DFT results

1. InY<sub>2</sub>N (space group Cmcm): r²SCAN density 6.21 g/cm³, energy above competing phases 76 meV/atom, cohesive energy 5.08 eV/atom, states at Fermi level 0.31 per eV per atom